Simulation summary

Calculations on cubic Co (111)/cubic SrMg (110), coincidence cell 3 with r2SCAN+rVV10 yield an interfacial work of separation of 2.42 J/m², a shortest interatomic distance across the interface of 2.59 angstrom and a work function difference (Co minus SrMg) of 2.41 eV.

With r2SCAN+rVV10, we obtain for cubic TmTl (100)/cubic MgS (100) a shortest interatomic distance across the interface of 2.64 angstrom and an interface dipole potential of 0.801 eV.

Calculations on tetragonal TiSb2 (110)/tetragonal Sn (100) with r2SCAN+rVV10 yield an interfacial work of separation of 1.52 J/m², a shortest interatomic distance across the interface of 2.88 angstrom and a work function difference (TiSb2 minus Sn) of 0.571 eV.

Calculations on hexagonal BaTiSi3O9 (11-20) on top of tetragonal SnO2 (101) with r2SCAN+rVV10 with HSE06 band edges yield an Ev(BaTiSi3O9) - Ev(SnO2) of -0.655 eV and an Ec(BaTiSi3O9) - Ec(SnO2) of 1.56 eV.

With r2SCAN+rVV10 with HSE06 band edges, we obtain for tetragonal Mg2NF (001) on top of monoclinic Ga2O3 (100) an Ev(Mg2NF) - Ev(Ga2O3) of 2.11 eV and an Ec(Mg2NF) - Ec(Ga2O3) of 1.61 eV.

With r2SCAN+rVV10, we obtain for orthorhombic SrHfO3 (010)/orthorhombic Sr2In2O5 (100) a shortest interatomic distance across the interface of 2.05 angstrom and an interface dipole potential of -1.12 eV.

Calculations on orthorhombic Sr3Sn2O7 (100)/cubic BaSnO3 (100) with r2SCAN+rVV10 yield an interfacial work of separation of 2.96 J/m², a shortest interatomic distance across the interface of 2.03 angstrom and an interface dipole potential of -1.37 eV.

Calculations on SiGe (110) with a Cr overlayer with r2SCAN with HSE06 band edges yield a ΦBn of 0.371 eV and a ΦBp of 0.663 eV.